DFT results

Within DFT (r2SCAN), NiSi$_2$ (fluorite, C1), Σ11 (113)[1$\bar{1}$0] symmetric tilt GB, As on Si site (X_Si substitutional at the GB, distance to GB plane 3.1 Å, one X atom per 0.72 nm²) (remark: not checked against measurements) is found to have a segregation energy from a substitutional site in bulk NiSi2 (negative if bound) of -0.23 eV.
Si substituting for Ni at the metastable form of the coincidence interface of Si-terminated NiSi2(111) with O-terminated α-quartz SiO2(0001) (one antisite atom per 0.88 nm², matched at 7:4 surface cells, rotated by 19.1°, SiO2 strained by 2.4% and 2.4%) was studied in DFT (PBEsol) (remark: not checked against measurements; an idealized interface, with no sites tried inside the SiO2; the partner has distorted; the clean interface may be only metastable), where its segregation energy from a substitutional site in bulk NiSi2 (negative if bound) (most stable site) equals -2.67 eV.